Task: estimate the HSE06-D3(BJ)//r2SCAN+rVV10 result for the etch step (*Ge)2(*GeH)Ge• + HCl(g) → (*Ge)2(*GeH)GeCl + H(g) (the dangling bond taking Cl from HCl) on (100) germanium with a 2×1 dimer reconstruction and every dimer atom singly H-terminated (1.28 nm² cell) (remark: this method missed its lab check on barriers; semilocal DFT tends to lower or remove radicals' barriers).
Answer: activation barrier (from the adsorbed state) 1.15 eV, transition-state energy (relative to the separated reactants) 0.87 eV, reverse barrier (from the adsorbed products) 0.13 eV and overall barrier (largest rise from any state to a later one, desorption included) 1.15 eV

Q: What does HSE06 on r2SCAN geometries give for interstitial F at the perfect screw dislocation in cubic GaAs [F-43m] (Burgers vector 1/2⟨110⟩, line along ⟨110⟩, core structure: glide set, reconstructed with a double period, one defect per 16.0 Å of line) (remark: the same calculation in r2SCAN missed its lab check in Si)?
A: The binding energy to the dislocation (positive if they attract, Fermi level 0.17 eV above the valence band) is 2.88 eV and the binding energy to the dislocation (positive if they attract, Fermi level 1.16 eV above the valence band) is 1.02 eV.

Task: estimate the ωB97M-V//ωB97X-D3(BJ) result for the gas-phase dissociation Y(OH)(OiPr)2⁻ → Y(OH)(OiPr)⁻ + OiPr (remark: not checked against measurements).
Answer: dissociation energy at 0 K 4.41 eV

Q: What does r2SCAN give for V impurity at the (11-22) symmetric tilt boundary with [1-100] tilt axis in hexagonal close-packed Ru (one solute atom per 0.95 nm²) (remark: this method missed its lab check)?
A: The segregation energy from a substitutional site in bulk Ru (negative if bound) (most stable site) is -0.11 eV.

Q: What does r2SCAN on HSE06 geometries give for N on O's site next to Zn on Ga's site in β-Ga2O3 [C2/m] (charge +2, spin 1, on the Ga site with 4 O at a mean 1.84 Å and the O site with 3 Ga at a mean 1.91 Å, about C1 symmetry, nucleus: O with 1 N at 1.27 Å and 1 Ga at 2.05 Å, 1.27 Å from the atom with the most spin) (remark: the ground state is unsure)?
A: The quadrupole coupling eQVzz/h of ¹⁷O is -8.47 MHz and the net spin on the atom (in its Voronoi cell) is 0.422 electrons.

Q: What does RPBE//rev-vdW-DF2 give for the reaction Cu(hfac)(vtms)* → Cu(hfac)* + vtms* on Al-terminated θ-CuAl2(001) precovered with 21.9 Cu per nm² (1.83 nm² cell, hfac: hexafluoroacetylacetonate, vtms: vinyltrimethylsilane, SiC5H12) (remark: the surface itself rearranges; counts from the reactant's rearranged layer; the layer is metastable; it binds differently on the clean surface; the clean surface's value is doubtful)?
A: The energy of the transition state less that on the clean surface, both relative to the gas is 1.00 eV.

Q: What does r2SCAN ΔSCF on r2SCAN+rVV10 geometries give for a C atom (in C4H10AlO; bonded to H, O and 2 C) of the adsorbed product of the step O-H* + AlMe2(OiPr) → O-AlMe(OiPr)* + CH4 on hydroxylated (001) face of monoclinic-phase ZrO2 bearing 7.5 bridging OH groups per square nanometer (coverage 0.93 per nm²) (remark: not checked against measurements; the product may have lower forms)?
A: The core-level C 1s binding-energy shift (relative to C bonded to H, O and 2 C in gaseous AlMe2(OiPr)) is -0.94 eV, the initial-state part of the C 1s shift (relative to C bonded to H, O and 2 C in gaseous AlMe2(OiPr)) is 0.25 eV and the final-state (screening) part of the C 1s shift (relative to C bonded to H, O and 2 C in gaseous AlMe2(OiPr)) is -1.19 eV.

Q: What does PBEsol on HSE06 geometries give for a pair made of strontium replacing hafnium and an interstitial hydrogen atom in orthorhombic HfO2 [Pca21] (charge 0, spin 1/2, about C1 symmetry, nucleus: Sr with 7 O at 2.32 to 2.49 Å and 1 H at 2.41 Å, part of the defect, 2.32 Å from the atom with the most spin) (remark: this charge is never the stable one; the electron may be partly the host's own)?
A: The quadrupole coupling eQVzz/h of ⁸⁷Sr is -67.6 MHz and the net spin on the atom (in its Voronoi cell) is 0.023 electrons.

Q: What does optB86b-vdW on r2SCAN geometries give for tantalum diffusing by the vacancy mechanism in tetragonal Nb4N3 [I4/mmm] (on Nb's site, paired with a vacancy of Nb) (remark: the same calculation in r2SCAN missed its lab check)?
A: The activation energy of diffusion at a fixed vacancy concentration is 3.30 eV.

Task: estimate the HISS result for interstitial H in amorphous In-Ga oxide (In:Ga = 1:1) (180-atom sample no. 1, Fermi level at the conduction band minimum, against ½H2) (remark: a learned potential made the glass; not checked against measurements; includes a lasting rearrangement of the glass).
Answer: formation energy at the most stable site (charge -1, as a hydroxyl beside two trapped electrons) -0.04 eV

Task: estimate the HISS + one-dimensional multiphonon theory with HSE06 coupling result for Co on La's site in hexagonal La2O3 [P-3m1] (net spin 5 μB at charge +1 and 4 μB at charge 0) (remark: the host also self-traps holes; such values missed their lab check badly, and real capture can be far faster).
Answer: direct multiphonon capture cross-section at 300 K (hole capture at charge 0) 4.4e-15 cm²

Q: What does PBEsol on r2SCAN+rVV10 geometries give for a shorted capacitor of polar (Pca21) Hf0.5Zr0.5O2 (001) between Mo(110) electrodes (8 cation planes thick, ordered alloy, bcc Mo strained to fit the film, abrupt single-domain model, polarization counted from cubic fluorite, with Al in place of all the outermost cations and 1/2 O removed for each outermost cation at its top interface, at the bottom electrode) (remark: the same calculation in r2SCAN+rVV10 missed its lab check; includes any change in the interface's bonding)?
A: The change in the electron barrier on polarization switching (pointing away from the electrode minus toward it) is -0.01 eV.

Q: What does r2SCAN on r2SCAN+rVV10 geometries give for one Ar atom in amorphous Si44O66 cell representing SiOₓ at x = 1.5 (remark: not checked against measurements; the glass is a bond-switching model; in some cells the top is approximate, as no saddle converged)?
A: The barrier to permeation (highest point of the easiest path through the glass, relative to the free gas, median over 5 cells) is 1.51 eV and the barrier to diffusion (highest point of the easiest path through the glass, relative to the lowest site, median over 5 cells) is 1.55 eV.

Task: estimate the HISS result for silver replacing aluminum in wurtzite AlN (net spin 2 μB at charge 0 and 1 μB at charge -1) (remark: such values missed their lab check).
Answer: emission width at 0 K (electron capture at charge 0) 0.49 eV and emission width at 0 K (hole capture at charge -1) 0.47 eV

Task: estimate the r2SCAN with semicore states result for an O atom (bonded to 3 Ga at 1.86 to 2.07 Å) in In-Ga-O in the amorphous phase (In:Ga at. ratio 1:2) (defect-free, quenched sample 4) (remark: such values missed their lab check; a learned potential made the glass; the sign means little, as η is near 1).
Answer: quadrupole coupling C_Q of ¹⁷O 5.48 MHz

Task: estimate the LC-ωPBE-D3(BJ)/SMD//B3LYP-D4 with no outer waters result for the aqueous conversion of [Sr(C3H2O4)(H2O)7] (square antiprismatic, singlet, ligand bound by 1 carboxyl O) to [Sr(C3H2O4)(H2O)6] (square antiprismatic, singlet, ligand bound by 2 carboxyl O) (balanced by liquid water; ligand, in any protonation state: malonate) (remark: not checked against measurements).
Answer: standard Gibbs energy change at 25 °C -3.9 kJ/mol

Task: estimate the r2SCAN on r2SCAN+rVV10 geometries result for a surface O atom (bonded to 3 Cu, and to Al of the adsorbate; 0.4 Å below the adsorbate-free surface's top heavy atom) beside reacted AlMe3 (split into CH3Al (on O), CH3 (on O) and CH3CuO (with CuO from the slab, with no bond to the surface)) on clean (111) surface of Cu2O (coverage 0.81 per nm²) (remark: another termination may be more stable; the surface is metastable, as it has a lower form; includes a rearrangement of the slab; other products may be lower).
Answer: Bader charge of O (ground state) -1.31 e and Bader charge of O (with the core hole, counting its charge) -0.84 e

Q: What does r2SCAN+rVV10 give for the reaction Ga(CH3)3(g) → Ga(CH3)2* + CH3* (dissociative adsorption; Ga(CH3)2 goes to the N atom and CH3 to the Ga atom) at two bonded surface atoms (bare Ga and bare N) on clean GaN:Mg (10-10) (one Mg on the closest like outermost-layer site not bonded to the site of interest) (1.32 nm² cell)?
A: The length of the new Ga-N bond in the product is 1.90 Å and the length of the new C-Ga bond in the product is 1.98 Å.

Task: estimate the ωB97M-V/SMD//B3LYP-D4 with no outer waters result for the aqueous conversion of [InI2(H2O)4]⁺ (distorted octahedral, singlet) to [InI2(H2O)3]⁺ (trigonal bipyramidal, singlet) (balanced by liquid water) (remark: not checked against measurements).
Answer: standard Gibbs energy change at 25 °C 10.5 kJ/mol

Q: What does RPBE on r2SCAN geometries give for an interstitial chromium atom in cubic Ta [Im-3m] (remark: not checked against measurements)?
A: The solution energy (against bulk Cr) is 3.51 eV.

Task: estimate the HSE06 result for near-interfacial V_O in an amorphous HfO2/Al2O3 bilayer, both layers amorphous (0.9 Å into the amorphous Al2O3 from interface 1) (remark: one site in one model; shallow levels aren't counted; a lower structure may be missing).
Answer: stable charge with the Fermi level at the VBM of amorphous HfO2 2 e and stable charge with the Fermi level at the CBM of amorphous HfO2 0.00 e

Task: estimate the r2SCAN on HSE06 geometries result for magnesium replacing aluminum in theta-Al2O3 (charge 0, spin 1/2, on the Al site with 6 O at a mean 1.93 Å, about C1 symmetry, nucleus: O with 2 Al at 1.72 to 1.73 Å and 1 Mg at 1.96 Å, 2.85 Å from the atom with the most spin) (remark: HSE06, which gave the structure, may spread the hole too far).
Answer: quadrupole coupling eQVzz/h of ¹⁷O 2.34 MHz and net spin on the atom (in its Voronoi cell) 0.060 electrons

Q: What does r2SCAN+rVV10//rev-vdW-DF2 give for Si3H8 adsorbed on Si-terminated TaSi2(10-12) precovered with 3.9 N(CH3)2 per nm² (1.53 nm² cell) (remark: the same calculation in rev-vdW-DF2 missed its lab check on clean surfaces; an adsorbed state may be short-lived; it may split as it lands)?
A: The adsorption energy (negative if bound) is -0.45 eV.

Q: What does LC-ωPBE-D3(BJ)/SMD//B3LYP-D4 give for the cleavage of the W–O bond by HF in water for the WO2(OH)-OWO2OH cluster model of WO3 (3 further explicit waters, etchant at 1 mol/L, a path on which the metal first binds the new group) (remark: this method missed its lab check; the metal has fewer neighbors than in many solids, so may react far more easily than its film; the metal may hold too few waters; ωB97M-V's barriers on metals are below measured ones; forms with a further bridge, which can be much lower, were left out)?
A: The Gibbs energy barrier at 25 °C (largest rise from the reactants or any minimum reached first) is 51.8 kJ/mol and the log10 of the Eyring rate per bond in s⁻¹ (25 °C, 1 mol/L of etchant) is 3.7.